Crystal & Symmetry & Case & Method & Shortest distance between the two N atoms [Å] \\
\hline
Sc$_5$CNCl$_7$ & #2 & far pair & r2SCAN & 4.808 \\
Nb$_2$Mo$_2$O$_9$N & #74 & far pair & r2SCAN & 5.335 \\